## Hg8S6TeSe in Pm, No. 6
r²SCAN+D4 results
energy of mixing from Hg4S3Se and Hg4S3Te in the Pmn21 structure: 1.632 meV/atom